Calculated properties

At the PBEsol level, cubic BiLi3 (Fm-3m, No. 225) (-1.2% (001) biaxial strain) (remark: without LO-TO splitting) shows a highest zone-center phonon of 328 cm⁻¹. At the PET-OMat-S (machine-learned potential) level, TiIr2NiSi4 (Pm) shows a volume of 14.1 Å³ per atom.